DFT results

Compound & Space group & Functional & Remark & Formation energy from the elements [eV per atom] \\
\hline
TaNbMoS5Se & P1 & rev-vdW-DF2 & doubtful: it includes the strain energy of another functional's geometry & -1.09 \\
PtPd$_5$Cr$_2$ & I4/mmm, tetragonal & DFT-PBEsol & not the ground state & -0.09 \\
Hf$_3$S$_2$Se$_3$Te & Cm, monoclinic & vdW-DF3-opt1 & doubtful: it includes the strain energy of another functional's geometry & -1.38 \\
Zn$_6$Ag$_5$CuSr$_6$ & P$\bar{6}$2m, hexagonal & BEEF-vdW & doubtful: it includes the strain energy of another functional's geometry & -0.22 \\
Bi$_3$Mg$_4$K & R$\bar{3}$m, rhombohedral & DFT-HSE06 & doubtful: it includes the strain energy of another functional's geometry & -0.43 \\
AgCuY$_2$Se$_4$ & Pm, monoclinic & vdW-DF3-opt2 & - & -1.22 \\
HfTiMoCo & F-43m & DFT-PBEsol & - & -0.21 \\
RbTlIn2I4 & P2/m & DFT-PBEsol & - & -0.86 \\